Simulation summary

Crystal; Space group; Case; Theory; Remark; Result
Au2SiSe3; Cc, monoclinic; -; PET-OMat-S (machine-learned potential); -; frequency of the lowest Γ-point optical mode (negative values denote imaginary frequencies) 26.72 cm-1
BaSrCuGa intermetallic; R3m, rhombohedral; -; DFT-PBEsol; -; calculated electronic band gap 0.00 eV
HgBi2F8; C2/m; -; DFT-HSE06; -; mean bond length between the Hg site and its 6 nearest neighbours 2.296 Å
AlSb2O4Br; P4/mmm; -; DFT-PBEsol; without LO-TO splitting; highest Γ-point phonon frequency 621 cm-1
Co4GaAlSn2 intermetallic; Pmmm, orthorhombic; -; DFT-PBEsol; -; heat of formation -0.15 eV/atom
MgCu2SiTe3Se; Cm, monoclinic; -; DFT-PBEsol; -; "transverse wave speed cT in a polycrystalline solid 2.038 km/s; Debye temperature (elastic) 230.7 K"
Cd3Hg2S4Te; Imm2, orthorhombic; biaxially strained by -1.5% in the (100) plane; GW (G0W0 from r²SCAN); -; calculated electronic band gap 0.73 eV
strontium magnesium sulfide Sr5MgS6; C2/m, monoclinic; -1.2% uniaxial deformation along [010]; PET-OMat-S (machine-learned potential); -; frequency of the lowest Γ-point optical mode (negative values denote imaginary frequencies) 88.91 cm-1
SrCaIr2Fe2Sn4; C222, orthorhombic; -; DFT-PBEsol; not the ground state; magnetization M 0.38 μB per atom
CaPtLi2; P4/mmm; -; DFT-HSE06; -; calculated electronic band gap 0.00 eV
KBaSb; F-43m; -; PET-MAD-S 1.6 (machine-learned potential); -; "polycrystalline longitudinal elastic wave velocity vl 3.126 km/s; transverse wave speed cT in a polycrystalline solid 1.770 km/s; Debye temperature (elastic) 162.9 K"
Rh5Sn3 intermetallic; Cmmm, orthorhombic; -; AM05; -; D(E) averaged from about 0.2 eV below to about 0.2 eV above EF 0.561 states/eV per atom